According to DFT (PBEsol), tungsten (W) (+1% strain along the [111] axis, no transverse cell relaxation) has an intrinsic resistivity at 300 K of 5.3 μΩ·cm. Measurements on unstrained W (body-centered cubic, Im-3m) find a resistivity of 5.5 μΩ cm.

According to GAM, ZnHg3Cd2S6 [Cm, no. 8] has a harmonic average of the effective mass of holes over crystal directions of 0.241 m_0.